At the MGGAC level, Hg2ZnS3 [P-3m1] shows a density of states within about 0.2 eV of the Fermi level of 0.251 states/eV per atom.
At the PET-OMat-S (machine-learned potential) level, rhombohedral BaLi4Bi2 [No. 166] shows a formation energy of -0.67 eV per atom.